{"compound": "NaGaSiO4", "space_group": "P63, #173", "method": "r²SCAN", "compression modulus [GPa]": 54}
{"compound": "Mg3Rh2 intermetallic", "space_group": "I4/mmm, #139", "method": "r²SCAN", "compression modulus [GPa]": 87}
{"compound": "Co5Ge7", "space_group": "I4mm", "method": "r²SCAN", "compression modulus [GPa]": 163}
{"compound": "Ca3Te2S", "space_group": "P-3m1, #164", "method": "r2SCAN+rVV10", "compression modulus [GPa]": 47}
{"compound": "Ni5Cu intermetallic", "space_group": "P4/mmm, #123", "method": "r²SCAN", "compression modulus [GPa]": 209}
{"compound": "NbRhAl2", "space_group": "P4/mmm", "method": "r²SCAN", "compression modulus [GPa]": 178}
{"compound": "Ta4Nb3Fe", "space_group": "P4/mmm", "method": "r²SCAN", "compression modulus [GPa]": 188}
{"compound": "Pt2PdIn", "space_group": "I-4m2", "method": "r²SCAN", "compression modulus [GPa]": 195}
{"compound": "SrMg6Ge2", "space_group": "P4/mmm", "method": "r²SCAN", "compression modulus [GPa]": 45}
{"compound": "CaSc2In3 intermetallic", "space_group": "P4/mmm, #123", "method": "r²SCAN", "compression modulus [GPa]": 56}
{"compound": "SrMg2Pt2 intermetallic", "space_group": "I4/mmm, #139", "method": "r²SCAN", "compression modulus [GPa]": 76}
{"compound": "YRuRhSi2 (yttrium ruthenium rhodium silicide)", "space_group": "I-4m2, #119", "method": "r²SCAN", "compression modulus [GPa]": 164}
{"compound": "V6CoIr intermetallic", "space_group": "Pm-3, #200", "method": "r²SCAN", "compression modulus [GPa]": 233}
{"compound": "Ti7As2S2", "space_group": "Imm2", "method": "r²SCAN", "compression modulus [GPa]": 150}
{"compound": "BaIn2O4", "space_group": "P21/m", "method": "r²SCAN", "compression modulus [GPa]": 110}
{"compound": "Mn3Rh4Al", "space_group": "Pmmm", "method": "r²SCAN", "compression modulus [GPa]": 185}